Computed values

| crystal | space group | method | result |
|---|---|---|---|
| TaReFe2B2 | Pmn21 | r2SCAN | volume 10.6 Å³ per atom |
| Ge5As2Te | C2/m | r²SCAN+rVV10 | theoretical band gap 0.00 eV |